## Cs3Pb2I3Cl4 (space group Immm)
r2SCAN+rVV10 results
volume: 44 Å³ per atom